DFT results

- Ta2CrS6 in C2/m, No. 12, two-dimensional (2D) nanosheet, 2L: r²SCAN+D3(BJ) net moment 0.28 μB/atom
- CsKTl2Se4 in I422: GGA-PBEsol (remark: doubtful) static permittivity 12.5
- Y8CoCu3S4 in Cm, No. 8: r²SCAN density 5.308 g/cm³, mean distance to the nearest neighbour 2.709 Å, lattice constant a 7.718 Å, lattice constant b 7.876 Å, lattice constant c 11.37 Å, β of the conventional cell 99.77 °
- Sr3RhIn3Sn2 in P31m, neutral In vacancy, 27-atom cell, from the pure elements: HSE (remark: doubtful: it includes the strain energy of another functional's geometry) defect formation energy 1.44 eV
- InCuGa2O4 in P-1, No. 2, N_O (site 2 of 4), sublattice concentration 1/16: GGA-PBEsol (remark: doubtful: it relaxed to a cell whose proportions differ from the given one's by over 8%) substitution energy 3.33 eV
- (100) BaS3 surface in Aea2, No. 41, 6.8 Å thick: PET-MAD-S 1.6+D3(BJ) (machine-learned potential) surface energy 0.38 J/m2
- (110) Pt3Ag7 surface in Pmm2, No. 25, 9.2 Å thick: GGA-PBEsol surface energy 1.22 J/m2
- rock-salt HfN, Mg_Hf, sublattice concentration 1/27: r²SCAN density of states within about 0.4 eV of the Fermi level 0.257 states/eV per atom
- HfTiSe3Te in Pm, No. 6, two-dimensional (2D) nanosheet, number of layers: 1: r²SCAN+D3(BJ) cleavage energy 0.36 J/m2
- (010) Cu2HgSiSeTe3 surface in Cm, No. 8, 12.8 Å thick: PET-OMat-S (machine-learned potential) (remark: doubtful: the cells may differ in a second way, such as a distortion that only some of them made, so their differences needn't come from the stated change) surface energy 0.38 J/m2
- TaSi2C3 in Cm, No. 8, Hf_Ta (site 2 of 2), sublattice concentration 1/6: optB88-vdW (remark: doubtful: it includes the strain energy of another functional's geometry) substitution energy -0.81 eV
- AgTl2AsSe4 in P1, No. 1, As_Se⁰ (site 3 of 4), calculated in a cell of 32 atoms: GGA-PBEsol mean outward shift of the defect site's first shell of neighbours -0.044 Å, largest shift of a host atom 0.943 Å
- (100) AgSnBi surface in I4mm, No. 107, 6.7 Å thick: DFT-LDA (remark: doubtful) density of states within about 0.2 eV of the Fermi level 0.476 states/eV per atom
- B7P2As3Sb2 in R3m, N substituting for P (site 1 of 2), 1 in 6: optB86b-vdW (remark: doubtful: it includes the strain energy of another functional's geometry) substitution energy 2.15 eV
- Y7RuI12 in R-3, No. 148, Sc_Y (6-fold site), sublattice concentration 1/14: GGA-PBEsol density of states within about 0.4 eV of the Fermi level 0.541 states/eV per atom, spin polarisation near the Fermi level -14.84 %, net spin moment of the cell 1.705 μB, largest spin moment on one atom 0.399 μB
- FeIr5 in Cmmm, No. 65, V_Fe⁰, supercell of 48 atoms, under iridium-rich conditions: MACE-MPA-0 (machine-learned potential) defect formation energy 1.92 eV
- Ca3Ag2Ge4 in C2/m, No. 12, Sb_Ge (3-fold site), sublattice concentration 1/12: r²SCAN substitution energy -0.29 eV
- Au9Cu8Ag in Cm, No. 8, widely separated impurity pair: r²SCAN shortest distance between the two Ag atoms 4.652 Å
- AsSe2 in C2/m, No. 12, two-dimensional (2D) nanosheet, number of layers: 1: r²SCAN+D3(BJ) cleavage energy 0.35 J/m2
- RuIrS4 in P21/c: MACE-MPA-0 (machine-learned potential) transverse speed of sound in a polycrystal 4.131 km/s, elastic Debye temperature 549.2 K
- Sr4Sn2PO7 in Cm, close pair: HSE computed widest gap near the Fermi level 1.314 eV, computed gap between filled and empty levels 1.314 eV
- (010) Sr2SiO4 surface in Fddd, No. 70, 5.1 Å thick: HISS computed band gap 4.79 eV
- Ca3Ga2O6 in I4/mmm, N substituting for O (2-fold site), 16.7% N: DFT-LDA net spin moment of the cell 1 μB, largest spin moment on one atom 0.529 μB
- Ca2ZrPt3Ge4 in P-4m2, No. 115: GGA-PBEsol energy of formation -0.80 eV/atom